Compound	Case	Functional	Remark	Mean length of the stretching bonds [Å]
α-cristobalite SiO2(101) with 4.9 single silanols per nm²	band of the Si-O stretch of OH bonded to Si (mixed with the motion of the slab's own bonds; the higher in wavenumber of 2 such; 2 modes per cell) at the reacting site after the step Ru(chd)(CO)3 → Ru(chd)(CO)2* + CO (chd = 1,3-cyclohexadiene), 1.6 nm² cell	DFT-PBEsol	the product may have lower forms	1.626